With r2SCAN, we obtain for Pt2Au4In (I4/mmm) a density of 17.84 g/cm³, an energy above competing phases of 65 meV/atom, a cohesive energy of 4.05 eV/atom and a states at Fermi level of 0.25 per eV per atom.
Calculations on half-Heusler yttrium palladium bismuthide with r2SCAN yield a density of 8.98 g/cm³ and a cohesive energy of 4.55 eV/atom.
With r2SCAN, we obtain for Pa2Fe3Co (Cm) a density of 11.63 g/cm³, an energy above competing phases of 107 meV/atom, a cohesive energy of 5.23 eV/atom and a states at Fermi level of 0.87 per eV per atom.
Calculations on RuC (ruthenium monocarbide) (F-43m) with r2SCAN yield a density of 8.07 g/cm³, an energy above competing phases of 367 meV/atom and a cohesive energy of 6.59 eV/atom.